Calculations on few-layer MoS2 (N = 3) in the AbA CaC AbA configuration (stacking sequence read from the bottom up, capital letters denote anions) with r²SCAN+rVV10 (remark: not checked against measurements) yield a share of the conduction band minimum on layer 2 from the bottom of 100 % and a share of the conduction band minimum on layer 3 from the bottom of 0.00 %. With ωB97M-V//ωB97X-D3(BJ), we obtain for gaseous Cr(acac)2 (name: bis(acetylacetonato)chromium) (remark: spin-contaminated) a C 2p share of the extra electron's orbital in the relaxed anion of 62 %, a O 2p share of the extra electron's orbital in the relaxed anion of 17 %, a H 1s share of the extra electron's orbital in the relaxed anion of 9 %, a Cr 3d share of the extra electron's orbital in the relaxed anion of 7 %, a share of the extra electron's orbital in the relaxed anion that lies outside the free atoms' occupied shells of 5 % and a root-mean-square radius of the extra electron's orbital in the relaxed anion of 2.2 Å. Calculations on splitting of BHOC(CH3)(CHC(CH3)(O))* on Mo(111) into co-product adsorbates acetylacetonate (acac*) and BH* (acac: acetylacetonate) with rev-vdW-DF2 (remark: not checked against measurements) yield a reaction energy (each species adsorbed separately) of -0.23 eV. Calculations on tetragonal YAg2 (space group I4/mmm, no. 139) (at the r2SCAN equilibrium geometry) with LAK yield a ballistic conductance per area (across the (001) plane) of 0.426 ×10¹⁵ S/m², a ballistic conductance per area (across the (100) plane) of 0.436 ×10¹⁵ S/m², a ballistic conductance per area (across the (110) plane) of 0.462 ×10¹⁵ S/m², a ballistic conductance per area (across the (101) plane) of 0.445 ×10¹⁵ S/m² and a ballistic conductance per area (across the (111) plane) of 0.460 ×10¹⁵ S/m². Calculations on fcc Ir Σ5 (001) twist grain boundary containing Ti (ground-state solute position, one solute per 0.74 nm² of boundary) with r2SCAN yield a shortest Ti-Ir distance from the solute of 2.62 Å, a Bader charge of the Ti solute of 1.62 e and a Voronoi volume of the Ti solute of 14.1 Å³. Calculations on the reaction HfCl4 → HfCl3* + Cl* at a full inhibitor layer of 1-octanethiol (bound by OctSH → C8H17S* + ½ H2; 6.1 per nm²) on clean Cu(111) (cell footprint 1.48 nm², gas pressure set to 10 Pa) with transition-state theory on rev-vdW-DF2//r²SCAN+rVV10 (remark: not checked against measurements; from a constrained structure, not a true saddle; the inhibitors move aside, over an unknown barrier; with estimated vibrations) yield a Arrhenius activation energy of the reaction from the adsorbed state (250 °C) of 3.59 eV, a log10 of the rate constant of the reaction from the adsorbed state in s⁻¹ (250 °C) of -21.8 and a log10 of the reaction probability per collision (250 °C) of -36.6. Calculations on the reaction [C4H7O2]* + Hf(NMe2)4 → NMe2* + [C4H7O2]Hf(NMe2)3 (Hf(NMe2)4 = tetrakis(dimethylamido)hafnium) at a full inhibitor layer of butanoic acid (bound by nPrCOOH + NH2* → C4H7O2* + NH3; 4.3 per nm²) on amorphous Si3N4 with surface densities of 4.3 NH2 and 4.3 NH per nm² (cell footprint 1.16 nm², gas pressure set to 10 Pa) with transition-state theory on r²SCAN+rVV10 (remark: not checked against measurements; from a constrained structure, not a true saddle; its edge-sharing tetrahedra may be unusually reactive; one patch of a glass that a learned potential made; the slab has a lower form; with estimated vibrations) yield a Arrhenius activation energy of the reaction from the adsorbed state (250 °C) of 4.68 eV, a log10 of the prefactor of the reaction from the adsorbed state in s⁻¹ (250 °C) of 8.6, a log10 of the rate constant of the reaction from the adsorbed state in s⁻¹ (250 °C) of -36.5 and a log10 of the reaction probability per collision (250 °C) of -49.6. Calculations on an O atom (neighbours Ga at 1.89 Å (which has 4 O), Ga at 1.91 Å (4 O), Zn at 2.08 Å (4 O), Zn at 2.14 Å (4 O); 2.8 Å from the defect) at an O vacancy (charge 0; the missing O was bonded to 2 Ga and 1 Zn; nearest metals Ga at 1.3 Å, Zn at 1.9 Å, Ga at 2.5 Å, Ga at 3.1 Å and Zn at 3.4 Å) in amorphous InGaZnO4 (a-InGaZnO4) (convolved with a 1 eV broadening function, energies calibrated on the observed peak of ZnO) with r²SCAN with a full core hole (remark: such values missed their lab check; a learned potential made the glass) yield an onset of the O K-edge absorption (where the cross-section reaches 0.25 Mb) of 532.85 eV, a centroid of the O K-edge absorption (over 528 to 548 eV) of 538.71 eV, a peak energy of the O K-edge absorption (1st of 2 peaks) of 535.4 eV and a peak energy of the O K-edge absorption (2nd of 2 peaks) of 546.6 eV. With r²SCAN+rVV10, we obtain for the reaction H* + H* → H2(g) (recombinative desorption) at two neighbouring top atoms (Si-H and Si-H) on H-saturated 4H-SiC(0001) (0.98 nm² supercell) (remark: this method missed its lab check on barriers; a spin crossing wasn't calculated; a structure isn't fully relaxed; its electronic state is in doubt) a reverse barrier (from the adsorbed products) of 0.02 eV. With transition-state theory on optB88-vdW//r²SCAN+rVV10 (no better than guessing on published processes), we obtain for the initial uptake of tetrakis(dimethylamido)hafnium after the inhibitor butanethiol (100 Pa; a layer with a one-molecule gap in each cell wherever it stays) on TiN(111), with a full layer of NH in the places of the next N versus amorphous HfO2 with 6.7 OH per nm² (precursor partial pressure 10 Pa) (remark: r2SCAN+rVV10 missed its lab check on sticking probabilities; first steps on ideal surfaces, not a film's selectivity; one patch of a glass that a learned potential made; this approach missed its lab check on selectivity; uptake on HfO2 is rough) a log10 of the uptake rate on NH-covered TiN over that on HfO2 (150 °C) of -6.5, a log10 of the uptake rate on NH-covered TiN over that on HfO2 (250 °C) of -6.9 and a log10 of the uptake rate on NH-covered TiN over that on HfO2 (350 °C) of -6.8. Calculations on a surface Ga atom (bonded to 3 N, and to O of the adsorbate; level with the adsorbate-free surface's top heavy atom; Ga-N 1.85 to 1.96 Å, Ga-adsorbate O 1.90 Å) beside reacted acetylacetone (enol) (split into C5H7O2 (on Ga) and H (on N)) on bare GaN(10-10) (coverage 1.01 per nm²) with r²SCAN on r²SCAN+rVV10 geometries (remark: other products may be lower) yield a Bader charge of Ga (ground state) of 1.70 e and a Bader charge of Ga (with the core hole, counting its charge) of 2.04 e. Calculations on one H2O molecule in non-crystalline SiO2 (energetically preferred site in one glass model, centered 1.93 Å from the nearest atom of the unperturbed network, closest approach H–O at 1.65 Å) with rev-vdW-DF2 on r²SCAN+rVV10 geometries (remark: not checked against measurements; a learned potential made the glass) yield a solution energy (from the free gas, negative if bound) of -0.38 eV. Calculations on Ir incorporated on the Al sublattice (IrAl) in w-aluminium nitride (lowest-energy configuration for each charge state) with HSE06 (remark: not checked against measurements) yield a transition level above valence band (+2/+1) of 1.57 eV, a pressure coefficient of the transition level's height above the valence band (+2/+1) of -1 meV/GPa and a pressure coefficient of the transition level's depth below the conduction band (+2/+1) of 45 meV/GPa. With B3LYP-D4/C-PCM, we obtain for Sn–O bond scission in Sn(OH)3-OSn(OH)3, a molecular model of SnO2, via acidic hydrolysis with H3O⁺ in water (1 further explicit water, etchant at 1 mol/L, hydrolysis) (remark: this method missed its lab check; the metal has fewer neighbors than in many solids, so may react far more easily than its film; the metal may hold too few waters; with so few waters the separated reactants lie too high, so the etchant seems too reactive; ωB97M-V's barriers on metals are below measured ones; forms with a further bridge, which can be much lower, were left out) a Gibbs energy rise at 25 °C (between the two points that set ωB97M-V's barrier) of 33.8 kJ/mol. With HSE06 on r²SCAN+rVV10 geometries, we obtain for the non-polar Pbcn phase of HfO2 with 3.12% of the cations replaced by In and 3.12% by Nb (σ = 0, single SQS configuration, Hf30InNbO64) (remark: not checked against measurements) a highest filled level relative to the polar Pca21 phase's (aligned at the anions) of -0.35 eV and a lowest empty level relative to the polar Pca21 phase's (aligned at the anions) of 0.21 eV. With r2SCAN, we obtain for a near-interface Si dangling bond with two O and one Si back-bonds at SiO2 on Si(001) (model 2) (depth 0.9 Å in a-SiO2 from interface 1, Fermi level at the Si valence-band maximum, referenced to H2 molecules) (remark: one site in one model; the defect moves or rebonds away from this site; not checked against measurements) a formation energy from the H-passivated site (charge +1) of -0.11 eV. With r²SCAN ΔSCF on r²SCAN+rVV10 geometries, we obtain for a C atom (bonded to 3 F and C; C-F 1.34 to 1.35 Å, C-C 1.52 Å) of intact adsorbed hexafluoroacetylacetone (enol) on pristine C54 TiSi2(001) (surface coverage 0.64 nm⁻²) (remark: not checked against measurements; the thin slab distorts; the surface is metastable, as it has a lower form) a core-level C 1s binding-energy shift (relative to C bonded to 3 F and C in gaseous Hhfac, 1.32, 1.34, 1.35 and 1.54 Å from its heavy neighbours, after adding the adsorbate-free surface's work function) of -2.56 eV, an initial-state part of the C 1s shift (relative to C bonded to 3 F and C in gaseous Hhfac, 1.32, 1.34, 1.35 and 1.54 Å from its heavy neighbours, after adding the adsorbate-free surface's work function) of -0.63 eV and a final-state (screening) part of the C 1s shift (relative to C bonded to 3 F and C in gaseous Hhfac, 1.32, 1.34, 1.35 and 1.54 Å from its heavy neighbours, after adding the adsorbate-free surface's work function) of -1.93 eV. Calculations on acetylacetonate transfer from adsorbed Al(N(CH3)2)(acac) to the Al/Rh-terminated RhAl(110) surface leaving adsorbed Al(N(CH3)2) (acac: acetylacetonate) with harmonic transition-state theory on rev-vdW-DF2 (remark: this method missed its lab check on barriers; DFT didn't follow the whole path) yield a log10 of the forward rate constant in s⁻¹ (200 °C) of -1.5, a log10 of the forward rate constant in s⁻¹ (300 °C) of 1.3, a log10 of the forward rate constant in s⁻¹ (400 °C) of 3.3 and a log10 of the backward rate constant in s⁻¹ (300 °C, per site at unit coverages) of 11.0. With LDA on r²SCAN+rVV10 geometries, we obtain for an unsupported 4-cation-layer ZrO2 (100) slab cleaved from the tetragonal P42/nmc phase (3.6 x 3.6 x 5.2 Å reference cell for hkl, uncovered surfaces) (remark: not checked against measurements; the film left that phase as it relaxed, and what it became depends on the search) an excess energy per surface area (mean of both faces, relative to the crystal) of 1.325 J/m², an energy relative to the bulk monoclinic (P21/c) phase of 828.5 meV per cation and a magnitude of the difference between its faces' vacuum levels of 0.00 eV. Calculations on Si substituting for one Ru atom at a depth of 4.2 Å in Ru(0001) with BEEF-vdW on rescaled rev-vdW-DF2 geometries (remark: the same calculation in rev-vdW-DF2 missed its lab check on pure metals) yield a substitution energy (Si taken from solid Si, Ru returned to solid Ru) of -0.36 eV. Calculations on a single gas-phase pair of neutral Zn and As atoms (most stable electronic state found, plus sign indicates excess positive charge on the As side) with scalar-relativistic r²SCAN yield a dipole moment (2 Å apart) of -2.96 D, a dipole moment (2.2 Å apart) of -0.08 D and a dipole moment (2.4 Å apart) of -0.34 D. With ωB97M-V/SMD//B3LYP-D4, we obtain for Si-N cleavage by F⁻(aq) + NH4⁺(aq) in Si(NH2)2(OH)-NHSiH3 (SiN cluster model) (associative mechanism, not the lowest pathway located, 3 additional explicit waters, preformed etchant complex at 1 mol/L) (remark: this method missed its lab check; ωB97M-V's Si-N barriers are far below those from measured etch rates) a Gibbs energy barrier at 25 °C (largest rise from the reactants or any minimum reached first) of 55.9 kJ/mol. Calculations on a 180° wall with an (110) wall plane in the polar o-phase (Pca2_1) of HfO2 (with the tetragonal pattern kept and the polar layers shifted by half a cell) with r²SCAN+rVV10 (remark: not checked against measurements) yield a calculated band gap (of a single domain, on the supercell's k-mesh) of 4.99 eV, a calculated band gap (with the walls, on the supercell's k-mesh) of 4.98 eV, a valence band edge relative to a single domain's of 0.04 eV and a conduction band edge relative to a single domain's of 0.03 eV. With rev-vdW-DF2, we obtain for Au_5 on bare Si(100)-p(2×2) featuring buckled surface dimers, no passivation (most stable cluster geometry obtained, surface reaction not included) (remark: the same calculation in r2SCAN+rVV10 missed its lab check; rests on an intact structure that is metastable against reacting with the surface) an energy to split into adsorbed clusters of 3 and 2 atoms of 0.55 eV.